DFT results

β-Ga2O3 (C2/m) with Zr on 4.17% of the Ga sites (1.6×10²¹ cm⁻³) (periodic array of neutral dopants, site beside 6 O, at the undoped r2SCAN lattice, site symmetry m, no spin-orbit coupling) was studied in TASK on r2SCAN geometries (remark: the same calculation in HSE06 missed its lab check), where its ε_F − ε_v equals 5.390 eV, its energy upshift ΔE of the fundamental absorption edge equals 1.347 eV, its electron effective mass from the plasma frequency equals 0.501 m_e and its bare plasma frequency ω_p equals 2.09 eV. Within r²SCAN, GaAs (space group F-43m) doped with 3.4×10²⁰ cm⁻³ Se occupying 1.56% of the As sublattice (periodic dopants in charge state q = 0, undoped lattice parameters from r2SCAN, w/o SOC) (remark: the same calculation in HSE06 missed its lab check; the sampled k-points may miss some valleys) is found to have an ε_F − ε_v of 1.544 eV, an energy upshift ΔE of the fundamental absorption edge of 0.661 eV, an electron effective mass from the plasma frequency of 0.181 m_e and a bare plasma frequency ω_p of 1.61 eV. W-doped InGaZnO₄ (R3m, 11.1% of Zn sites substituted, 1.4×10²¹ cm⁻³) (crystalline, Ga and Zn in distinct layers, ordered neutral dopants, lattice constants fixed at pristine r2SCAN values, dopant site symmetry m, SOC neglected) was studied in r²SCAN (remark: the same calculation in HSE06 missed its lab check), where its ε_F − ε_v equals 3.704 eV, its energy upshift ΔE of the fundamental absorption edge equals 1.959 eV, its electron effective mass from the plasma frequency equals 0.637 m_e and its bare plasma frequency ω_p equals 2.43 eV. Within r²SCAN, P63mc 4H-SiC with 6.25% P occupancy of the Si sublattice (3.0×10²¹ cm⁻³) (neutral dopant in a periodic supercell, quasi-cubic site with 4 C neighbors, undoped r2SCAN lattice parameters, 3m site symmetry, without SOC) (remark: the same calculation in HSE06 missed its lab check; another form is close in energy, and other methods may prefer it; the Fermi level is uncertain) is found to have an ε_F − ε_v of 2.968 eV.